Calculated properties

Calculations on a C atom (bonded to 3 H and N; one of 4 alike) of intact adsorbed SiMe2(NMe2)2 on clean Al(111) (coverage 0.91 per nm²) with r2SCAN ΔSCF on r2SCAN+rVV10 geometries (remark: not checked against measurements) yield an initial-state part of the C 1s shift (relative to C bonded to 3 H and N in gaseous SiMe2(NMe2)2, after adding the adsorbate-free surface's work function) of 1.57 eV.

Calculations on a Ga atom (bonded to 4 O; 2.79 Å from the defect) at interstitial H (charge +1; as a hydroxyl; nearest metals Ga at 2.2 Å, Ga at 2.5 Å, In at 2.6 Å, Ga at 2.8 Å and Ga at 3.0 Å) in a-In-Ga-O (cation ratio In:Ga = 1:5) with r²SCAN (remark: such values missed their lab check; a learned potential made the glass; the sign means little, as η is near 1) yield a ⁷¹Ga quadrupole coupling constant (C_Q) of 12.9 MHz and a ηQ of 0.93.